| formula | symmetry | system | theory | remark | result |
|---|---|---|---|---|---|
| θ-aluminium oxide | - | (H<sub>i</sub> + N<sub>O</sub>) complex, charge +1, spin 1/2, on the O site with 3 Al at a mean 1.79 Å, about C1 symmetry, nucleus: O with 3 Al at 1.75 to 1.89 Å, 2.6 Å from the atom with the most spin | HSE06 | this charge is never the stable one | isotropic ¹⁷O hyperfine coupling a -22.1 MHz; axial ¹⁷O hyperfine coupling b (A∥ = a + 2b) -9.64 MHz; quadrupole coupling eQVzz/h of ¹⁷O 3.18 MHz; field-gradient asymmetry η 0.41; net spin on the atom (in its Voronoi cell) 0.055 electrons; net s spin on the atom (in its PAW sphere) 0.003 electrons |
| monoclinic hafnium dioxide | #14 | (Zr<sub>Hf</sub> + Lu<sub>Hf</sub>) complex, charge 0, spin 1/2, about C1 symmetry, nucleus: O with 3 Hf at 2.04 to 2.20 Å, 2.69 Å from the atom with the most spin | DD-PBE0 on HSE06 geometries | - | isotropic ¹⁷O hyperfine coupling a -11.2 MHz; axial ¹⁷O hyperfine coupling b (A∥ = a + 2b) -11.5 MHz; quadrupole coupling eQVzz/h of ¹⁷O -1.73 MHz; net spin on the atom (in its Voronoi cell) 0.066 electrons |
| monoclinic zirconium oxide | #14 | (Nb<sub>Zr</sub> + Hf<sub>Zr</sub>) complex, charge -1, spin 1, about C1 symmetry, nucleus: O with 3 Zr at 2.13 to 2.24 Å and 1 Nb at 2.21 Å, 2.21 Å from the atom with the most spin | HSE06 | - | isotropic ¹⁷O hyperfine coupling a 0.64 MHz; axial ¹⁷O hyperfine coupling b (A∥ = a + 2b) -2.23 MHz; quadrupole coupling eQVzz/h of ¹⁷O -0.88 MHz; field-gradient asymmetry η 0.47; net spin on the atom (in its Voronoi cell) 0.058 electrons; net p spin on the atom (in its PAW sphere) 0.009 electrons |
| HZO | #7 | (Ti<sub>Hf</sub> + Al<sub>Hf</sub>) complex, polar orthorhombic phase, Hf and Zr in alternate (001) planes, charge -2, spin 1/2, about C1 symmetry, nucleus: O with 1 Hf at 2.00 Å, 1 Zr at 2.10 Å and 1 Ti at 2.13 Å, 2.13 Å from the atom with the most spin | PBEsol on HSE06 geometries | - | isotropic ¹⁷O hyperfine coupling a 0.37 MHz; axial ¹⁷O hyperfine coupling b (A∥ = a + 2b) -1.92 MHz; quadrupole coupling eQVzz/h of ¹⁷O 1.52 MHz; net spin on the atom (in its Voronoi cell) 0.024 electrons |